Calculated properties

With PBE0-D3(BJ), we obtain for the gas-phase reaction GeCl2(OiPr)2 → GeCl(OiPr)2 + Cl a BDE at 298 K of 385.0 kJ/mol and an entropy of reaction at 298 K and 1 bar of 148 J/(mol K). Calculations on the gas-phase reaction HfCl3(NEtMe) → HfCl3 + NEtMe with ωB97M-V//PBE0-D3(BJ) (remark: not checked against measurements) yield a BDE at 298 K of 399.8 kJ/mol, a ΔG_rxn at 298 K and 1 bar of 346 kJ/mol, a ΔG_rxn at 500 K and 1 bar of 308 kJ/mol and a ΔG_rxn at 700 K and 1 bar of 271 kJ/mol. Calculations on the gas-phase reaction NiCl2(C2H4) → NiCl2 + C2H4 with CCSD(T)//PBE0-D3(BJ) (remark: the program warned about an electronic state) yield a BDE at 298 K of 77.0 kJ/mol. Calculations on the gas-phase reaction Zn(vinyl)2 → Zn(vinyl) + vinyl with PBE0-D3(BJ) (remark: not checked against measurements) yield a BDE at 298 K of 328.3 kJ/mol and an entropy of reaction at 298 K and 1 bar of 169 J/(mol K). With ωB97M(2)//PBE0-D3(BJ), we obtain for the gas-phase reaction GeCl3(NMe2) → GeCl3 + NMe2 (remark: not checked against measurements) a BDE at 298 K of 314.9 kJ/mol. Calculations on the gas-phase reaction GaF → Ga + F with ωB97M-V//PBE0-D3(BJ) (remark: not checked against measurements) yield a BDE at 298 K of 578.2 kJ/mol, a ΔG_rxn at 298 K and 1 bar of 549 kJ/mol, a ΔG_rxn at 500 K and 1 bar of 528 kJ/mol and a ΔG_rxn at 700 K and 1 bar of 506 kJ/mol. Calculations on the gas-phase reaction CrO2Cl2 → CrO2Cl + Cl with ωB97M-V//PBE0-D3(BJ) yield a BDE at 298 K of 266.9 kJ/mol, a ΔG_rxn at 298 K and 1 bar of 222 kJ/mol, a ΔG_rxn at 500 K and 1 bar of 193 kJ/mol and a ΔG_rxn at 700 K and 1 bar of 164 kJ/mol. With PBE0-D3(BJ), we obtain for the gas-phase reaction GeH3(CF3) → GeH2(CF3) + H a BDE at 298 K of 344.6 kJ/mol and an entropy of reaction at 298 K and 1 bar of 128 J/(mol K). With CCSD(T)//PBE0-D3(BJ), we obtain for the gas-phase reaction Ti(OMe)4(OH2) → Ti(OMe)4 + H2O (remark: not checked against measurements) a BDE at 298 K of 39.2 kJ/mol. With ωB97M(2)//PBE0-D3(BJ), we obtain for the gas-phase reaction AsH2(vinyl) → AsH2 + vinyl (remark: not checked against measurements) a BDE at 298 K of 306.2 kJ/mol. With ωB97M(2)//PBE0-D3(BJ), we obtain for the gas-phase reaction Ti(iPr)4 → Ti(iPr)3 + iPr a BDE at 298 K of 243.1 kJ/mol. Calculations on the gas-phase reaction Si(SiCl3)(NMe2)3 → Si(NMe2)3 + SiCl3 with ωB97M(2)//PBE0-D3(BJ) yield a BDE at 298 K of 355.5 kJ/mol. With r2SCAN-D4//PBE0-D3(BJ), we obtain for the gas-phase reaction Cu(hfac)(C2H4) → Cu(hfac) + C2H4 (hfac: hexafluoroacetylacetonato) (remark: this method missed its lab check) a BDE at 298 K of 201.2 kJ/mol. Calculations on the gas-phase reaction MgHCl → MgCl + H with r2SCAN-D4//PBE0-D3(BJ) (remark: not checked against measurements) yield a BDE at 298 K of 277.4 kJ/mol. With PBE0-D3(BJ), we obtain for the gas-phase reaction SnCl2(NH2)2 → SnCl2(NH2) + NH2 (remark: not checked against measurements) a BDE at 298 K of 285.9 kJ/mol and an entropy of reaction at 298 K and 1 bar of 161 J/(mol K). With ωB97M-V//PBE0-D3(BJ), we obtain for the gas-phase reaction CH3I → CH3 + I a BDE at 298 K of 225.7 kJ/mol, a ΔG_rxn at 298 K and 1 bar of 189 kJ/mol, a ΔG_rxn at 500 K and 1 bar of 164 kJ/mol and a ΔG_rxn at 700 K and 1 bar of 138 kJ/mol. With PBE0-D3(BJ), we obtain for the gas-phase reaction SbH2Ph → SbH2 + Ph (remark: not checked against measurements) a BDE at 298 K of 270.3 kJ/mol and an entropy of reaction at 298 K and 1 bar of 150 J/(mol K). Calculations on the gas-phase reaction SiCl(OiPr)3 → Si(OiPr)3 + Cl with ωB97M-V//PBE0-D3(BJ) yield a BDE at 298 K of 517.3 kJ/mol, a ΔG_rxn at 298 K and 1 bar of 473 kJ/mol, a ΔG_rxn at 500 K and 1 bar of 442 kJ/mol and a ΔG_rxn at 700 K and 1 bar of 411 kJ/mol. Calculations on the gas-phase reaction Ir(C5Me5)(C2H4)2 → Ir(C2H4)2 + C5Me5 with PBE0-D3(BJ) (remark: not checked against measurements) yield a BDE at 298 K of 351.1 kJ/mol and an entropy of reaction at 298 K and 1 bar of 220 J/(mol K). Calculations on the gas-phase reaction GeHI3 → GeI3 + H with CCSD(T)//PBE0-D3(BJ) yield a BDE at 298 K of 299.7 kJ/mol. Calculations on the gas-phase reaction ZrCp(OtBu)3 → ZrCp(OtBu)2 + OtBu with ωB97M(2)//PBE0-D3(BJ) (remark: not checked against measurements) yield a BDE at 298 K of 458.6 kJ/mol. Calculations on the gas-phase reaction Zr(nPr)4 → Zr(nPr)3 + nPr with CCSD(T)//PBE0-D3(BJ) (remark: not checked against measurements) yield a BDE at 298 K of 299.5 kJ/mol. With ωB97M-V//PBE0-D3(BJ), we obtain for the gas-phase reaction InHF2 → InHF + F (remark: not checked against measurements) a BDE at 298 K of 467.6 kJ/mol, a ΔG_rxn at 298 K and 1 bar of 427 kJ/mol, a ΔG_rxn at 500 K and 1 bar of 399 kJ/mol and a ΔG_rxn at 700 K and 1 bar of 371 kJ/mol. With r2SCAN-D4//PBE0-D3(BJ), we obtain for the gas-phase reaction WCp2H2 → WCpH2 + Cp (remark: not checked against measurements; a ground state's spin is unsure) a BDE at 298 K of 510.0 kJ/mol.